Al(C2H5)2Cl adsorbed on Al-terminated θ-CuAl2(001) by detailed balance with unit sticking on r2SCAN+rVV10//rev-vdW-DF2 (remark: the same calculation in rev-vdW-DF2 missed its lab check on binding energies) → log10 of the thermal desorption rate constant k_des in s⁻¹ at 200 °C 0.8
indium zinc oxide (amorphous, 1 In per 5 Zn), O atom (bonded to 4 Zn; 2.90 Å from the defect) at an O vacancy holding two H (charge +2; as one H on metal and a hydroxyl; the missing O was bonded to 4 Zn; nearest metals Zn at 1.9 Å, Zn at 2.0 Å, Zn at 2.2 Å, Zn at 2.4 Å and Zn at 2.7 Å) by r2SCAN meta-GGA (remark: not checked against measurements; a learned potential made the glass; without the cell's charged background, about 0.2 eV higher per unit of positive charge; with the core hole its sign may differ) → O 1s XPS binding energy shift (initial-state approximation) referenced to the mean of all O sites in the defect-free film 0.40 eV, initial-state chemical shift of the O 1s XPS binding energy from the same atom's defect-free value -0.04 eV
w-AlN, Ge–Y defect pair (Ge_{Al}–Y_{Al}), charge 0, spin 1/2, about C1 symmetry, nucleus: N with 2 Al at 1.83 to 1.84 Å, 1 Ge at 1.91 Å and 1 Y at 2.19 Å, 1.91 Å from the atom with the most spin by r2SCAN on HSE06 geometries (remark: this charge is never the stable one; the sign means little, as η is near 1) → CQ(¹⁴N) -2.05 MHz
c-Si, Pt–Zn defect pair (Pt_{Si}–Zn_{Si}), charge -1, spin 1/2, about Cs symmetry, nucleus: Zn with 3 Si at 2.35 to 2.37 Å and 1 Pt at 2.54 Å, part of the defect, 2.54 Å from the atom with the most spin by PBEsol on HSE06 geometries (remark: sensitive to the k-mesh; rough, as it's sensitive to the k-mesh; the isotropic part lacks core polarization) → isotropic part of the zinc-67 hyperfine coupling -2.59 MHz, axial component (A∥ − A_iso)/2 of the ⁶⁷Zn hyperfine tensor 1.01 MHz
indium zinc oxide (amorphous, 2 In per 1 Zn), O atom (bonded to 3 In; to 3 In and 1 Zn without the defect; 3.60 Å from the defect) at two interstitial H from a split H2 (charge 0; as one H on metal and a hydroxyl; the metals nearest to either H are Zn at 1.6 Å, Zn at 1.7 Å, In at 2.6 Å, Zn at 2.6 Å and In at 2.6 Å) by HSE06 on r2SCAN geometries (remark: such values missed their lab check; a learned potential made the glass) → C_Q (e²qQ/h) of ¹⁷O 4.53 MHz
wurtzite ZnO(10-10) fluorinated to 11.9 F/nm², B atom (in BCl2; bonded to 2 Cl, and to O of the surface) of reacted BCl3 (split into BCl2 (on O) and Cl (on Zn)), coverage 0.75 per nm² by HSE06 ΔSCF on r2SCAN+rVV10 geometries (remark: not checked against measurements; the surface is metastable, as it has a lower form; other products may be lower) → B 1s binding energy shift relative to B bonded to 3 Cl in gas-phase BCl3 -0.34 eV
indium gallium oxide (amorphous, 1 In per 2 Ga), O atom (bonded to 2 Ga at 1.83 Å), defect-free, quenched sample 7 by LAK on r2SCAN geometries (remark: such values missed their lab check; a learned potential made the glass) → C_Q (e²qQ/h) of ¹⁷O 4.51 MHz
non-crystalline Al2O3 layer over a non-crystalline InGaZn4O7 underlayer, O atom (bonded to 1 O at 1.46 Å, 1 Zn at 2.02 Å and 1 In at 2.17 Å; bonded to the added O; 0.6 Å into the amorphous InGaZn4O7 from the interface) at interstitial O (charge 0; 0.3 Å into the amorphous Al2O3 from the interface) in a stack by r2SCAN ΔSCF on HSE06 geometries (remark: atoms' shifts narrowly missed their lab check; one small model of the interface; a final state kept from drawing electrons into an empty level) → change in the same atom's O 1s binding energy on introducing the defect 2.11 eV
amorphous In-Zn oxide (In:Zn = 5:1), O atom (neighbours Zn at 1.92 Å (which has 4 O), In at 2.04 Å (4 O), In at 2.04 Å (5 O); 2.53 Å from the defect) at interstitial H (charge -1; as H on metal; nearest metals In at 1.9 Å, In at 2.0 Å, In at 2.9 Å, Zn at 3.1 Å and Zn at 3.4 Å) by LAK ΔSCF on r2SCAN geometries (remark: not checked against measurements; a learned potential made the glass; usually not the lowest form at this charge; without the cell's charged background, about 0.2 eV higher per unit of positive charge) → O 1s chemical shift in binding energy, referenced to the average of all O sites in the defect-free film -0.52 eV
a-In2O3, In atom (bonded to 6 O; 3.59 Å from the defect) at an O vacancy holding one H (charge +1; as H on metal; the missing O was bonded to 4 In; nearest metals In at 1.9 Å, In at 2.2 Å, In at 2.2 Å, In at 2.7 Å and In at 3.4 Å) by r2SCAN meta-GGA (remark: not checked against measurements; a learned potential made the glass; without the cell's charged background, about 0.2 eV higher per unit of positive charge; with the core hole its sign may differ) → In 1s XPS binding energy shift (initial-state approximation) referenced to the mean of all In sites in the defect-free film -0.04 eV, initial-state chemical shift of the In 1s XPS binding energy from the same atom's defect-free value 0.04 eV
gaseous IrHCl, name: chlorohydridoiridium by binary-encounter-Bethe (BEB) theory on G0W0 levels//ωB97X-D3(BJ) (remark: not checked against measurements) → σ_ion (total, electron impact, 10 eV) 0.222 Å², σ_ion (total, electron impact, 12 eV) 1.00 Å², σ_ion (total, electron impact, 15 eV) 2.81 Å², σ_ion (total, electron impact, 20 eV) 5.54 Å², σ_ion (total, electron impact, 30 eV) 8.78 Å², σ_ion (total, electron impact, 50 eV) 11.0 Å²
bare Ir(111), band of the Ir-Si stretch of Si bonded to three C and Ir (mixed with the skeletal bend at Si bonded to three C and Ir; one mode per cell) at the reacting site before the step Cl* + SiMe3* → SiMe3Cl (earlier: SiMe3Cl dissociates at its bond to Cl), 1.0 nm² cell by r2SCAN+rVV10 (remark: such values missed their lab check in r2SCAN+rVV10) → harmonic normal-mode frequency 314 1/cm, harmonic vibrational frequency upon H-to-D isotopic substitution 288 1/cm